First-principles data

With r²SCAN, we obtain for Cl substituting for O (ClO) in monoclinic ZrO2 (charge state -1, at the O site coordinated by 3 Zr at 2.05–2.16 Å) a net Bader charge of one zirconium atom located 2.4 Å from the center of the defect, for the lower-valued of 2 kinds of site there of 2.31 e, a Bader charge of one Zr atom 2.4 Å from the defect center (higher value of the 2 types at that distance) of 2.59 e, a net atomic charge from Bader analysis for one Zr atom 2.6 Å from the center of the defect of 2.60 e, a net atomic charge from Bader analysis for one O atom 2.6 Å from the center of the defect of -1.30 e, a net Bader charge of one oxygen atom located 2.7 Å from the center of the defect, for the lower-valued of 2 kinds of site there of -1.36 e and a Bader charge of one O atom 2.7 Å from the defect center (higher value of the 2 types at that distance) of -1.30 e.